DFT results

1. tetragonal TaMoC₂ (space group P4/mmm), uniaxially strained by +2% along [110]: DFT-PBE density of states within about 0.2 eV of the Fermi level 0.478 states/eV per atom, energy relative to the unstrained cell 7.937 meV/atom, uniaxial stress, positive in tension 11.54 GPa
2. Gd2SeP (space group R-3m), +1.5% biaxial strain in the (0001) plane: DFT (r2SCAN) (remark: doubtful) density of states within about 0.2 eV of the Fermi level 0.372 states/eV per atom
3. tetragonal La₂CoZrO₆ (space group P4/mmm): PW91+U density of states within about 0.2 eV of the Fermi level 0.254 states/eV per atom, spin polarisation near the Fermi level -97.14 %, largest spin moment on one atom 2.792 μB
4. Ru5Pt (space group P-6m2), +1.5% biaxial strain in the (0001) plane: DFT (r2SCAN) density of states within about 0.2 eV of the Fermi level 0.922 states/eV per atom, energy relative to the unstrained cell 11.64 meV/atom, mean in-plane stress, positive in tension 8.930 GPa